Task: estimate the HSE06 on r2SCAN geometries result for a Zn atom (neighbours O at 1.92, 1.96 and 1.98 Å; H at 1.62 Å; nearest metal Zn at 2.74 Å; 1.62 Å from the defect) at interstitial H (charge -1; as H on metal; nearest metals Zn at 1.6 Å, Zn at 1.7 Å, Ga at 3.7 Å, In at 3.8 Å and Zn at 3.9 Å) in amorphous InGaZnO4 with a low mass density of 4.75 g cm⁻³ (remark: such values missed their lab check; a learned potential made the glass; usually not the lowest form at this charge; includes a lasting rearrangement of the glass).
Answer: quadrupole coupling C_Q of ⁶⁷Zn -14.7 MHz and field-gradient asymmetry η 0.53

Task: estimate the rev-vdW-DF2 result for cyclo[C(CH)CHCHCHCHCH]* + O* → cyclo[C(C)CHCHCHCHCH]* + OH* on Mo(110) (remark: not checked against measurements).
Answer: reaction energy (each species adsorbed separately) 0.86 eV

Q: What does r2SCAN ΔSCF on r2SCAN+rVV10 geometries give for an Al atom (in CH3Al; bonded to C, and to 3 Ru of the surface) of reacted AlMe3 (split into CH3Al (on Ru) and 2 × CH3 (on Ru)) on uncovered (0001) face of ruthenium (adsorbed at a surface density of 0.99 × 10¹⁴ per cm²) (remark: not checked against measurements; other products may be lower)?
A: The core-level Al 2p3/2 binding-energy shift (relative to Al bonded to 3 C in gaseous AlMe3, after adding the adsorbate-free surface's work function) is -2.13 eV, the initial-state part of the Al 2p3/2 shift (relative to Al bonded to 3 C in gaseous AlMe3, after adding the adsorbate-free surface's work function) is 1.45 eV and the final-state (screening) part of the Al 2p3/2 shift (relative to Al bonded to 3 C in gaseous AlMe3, after adding the adsorbate-free surface's work function) is -3.58 eV.

Task: estimate the BEEF-vdW on rev-vdW-DF2 geometries result for an ordered monolayer of the alkyne C14H26 (Si-H* + R-C≡CH → Si-CH=CHR*, R = dodecyl) on Si(111), with one H on each top Si atom (3.91 molecules per nm², 2 per cell) (remark: this kind of calculation missed its lab check; such changes were mostly too negative).
Answer: change in work function on coating (the step in the vacuum level, with no band bending) -0.97 eV

Task: estimate the transition-state theory on r2SCAN+rVV10 result for the reaction O-H* + HfCp(NMe2)3 → O-Hf(C5H5)(NMe2)2* + HNMe2 (HfCp(NMe2)3 = (cyclopentadienyl)tris(dimethylamido)hafnium) at a full inhibitor layer of bis(dimethylamino)dimethylsilane (bound by SiMe2(NMe2)2 + H* → SiC4H12N* + C2H7N; 2.1 per nm²), less one molecule per cell, on amorphous SiO2 film surface with an areal OH density of 4.1/nm² (surface cell area 1.45 nm², p = 10 Pa) (remark: not checked against measurements; one patch of a glass that a learned potential made; the reference layer relaxed to a lower form; the slab has a lower form; with estimated vibrations).
Answer: Arrhenius activation energy of the reaction from the adsorbed state (250 °C) 0.14 eV, log10 of the prefactor of the reaction from the adsorbed state in s⁻¹ (250 °C) 12.3, log10 of the rate constant of the reaction from the adsorbed state in s⁻¹ (250 °C) 11.0, log10 of the reverse rate constant in s⁻¹ (250 °C) 4.7 and log10 of the reaction probability per collision (250 °C) -0.8

Task: estimate the harmonic transition-state theory on optB88-vdW//rev-vdW-DF2 result for Al–Cl bond cleavage in adsorbed Al(CH3CH(CH2)CH3)Cl to give adsorbed Al(CH3CH(CH2)CH3) and Cl on Al/Ni-terminated NiAl(110) (remark: the same calculation in rev-vdW-DF2 missed its lab check on barriers; no saddle was found on the path).
Answer: log10 of the forward rate constant in s⁻¹ (200 °C) 7.8, log10 of the forward rate constant in s⁻¹ (300 °C) 8.8, log10 of the forward rate constant in s⁻¹ (400 °C) 9.5 and log10 of the backward rate constant in s⁻¹ (300 °C, per site at unit coverages) 13.1

Q: What does r2SCAN+rVV10 give for the reaction Al* + 3 HCl(g) + 2 pyridine(g) → Al vacancy holding 3 H + AlCl3(py)2(g) (py = pyridine) at a top Al atom (originally bonded to 3 O) on clean α-Al2O3(0001) surface (1.37 nm² surface cell) (remark: not checked against measurements)?
A: The overall reaction energy per atom removed is -3.94 eV.

Q: What does r2SCAN+rVV10 give for a free-standing (111) slab of polar orthorhombic (Pca21) HfO2 with 3 cation layers (c as polar axis, both surfaces F-substituted, each with 4 × (2 F for one O) per 45 Å², P+ and P− faces as cut) (remark: not checked against measurements)?
A: The energy of the crystal that it was cut from relative to the bulk monoclinic (P21/c) phase is 44.8 meV per cation.

Q: What does ωB97M-V/SMD//B3LYP-D4 give for the aqueous cleavage of the Si-As bond of Si(OH)3-AsH2 (a cluster model of arsenic-doped silicon) by water (3 additional explicit water molecules, pure water, associative mechanism) (remark: this method missed its lab check)?
A: The Gibbs energy of the reactant complex relative to the separated reactants (25 °C) is 10.8 kJ/mol, the Gibbs energy of the first intermediate relative to the separated reactants (adduct, 25 °C) is 58.9 kJ/mol, the Gibbs energy of the second transition state relative to the separated reactants (Si-As breaks, 25 °C) is 72.9 kJ/mol, the Gibbs energy of the second intermediate relative to the separated reactants (with the bond broken and a new group on the center, 25 °C) is 65.3 kJ/mol and the Gibbs energy of the product complex relative to the separated reactants (25 °C) is -68.1 kJ/mol.

Task: estimate the harmonic transition-state theory on r2SCAN+rVV10//rev-vdW-DF2 result for the reaction Ti(N(CH3)2)2* → Ti(CH3NCH2)(N(CH3)2)* + H* on N/Ti-terminated TiN(100) (remark: the same calculation in rev-vdW-DF2 missed its lab check on barriers; the barrier may be too low, as DFT didn't follow the whole path).
Answer: log10 of the forward rate constant in s⁻¹ (200 °C) 9.2, log10 of the forward rate constant in s⁻¹ (300 °C) 9.8, log10 of the forward rate constant in s⁻¹ (400 °C) 10.2 and log10 of the backward rate constant in s⁻¹ (300 °C, per site at unit coverages) 12.6

Task: estimate the binary-encounter-Bethe (BEB) theory on Hartree-Fock orbitals with an ωB97M-V threshold result for gaseous MoO(OMe) (name: methoxooxomolybdenum) (remark: not checked against measurements; Hartree-Fock's electronic state may differ from DFT's).
Answer: peak total electron-impact ionization cross section 10.0 Å² and electron energy at the peak of the ionization cross section 84 eV

Q: What does HSE06-D3(BJ)//r2SCAN+rVV10 give for the reaction CBr4(g) → CBr3* + Br* (dissociative adsorption; CBr3 goes to the P atom and Br to the In atom) at two top atoms that surface each other across a trough (bare In and bare P) on clean InP(110) (1.47 nm² cell) (remark: r2SCAN+rVV10 missed its lab check on barriers)?
A: The activation barrier (from the adsorbed state) is 0.59 eV, the transition-state energy (relative to the separated reactants) is -0.27 eV and the overall barrier (largest rise from any state to a later one) is 0.71 eV.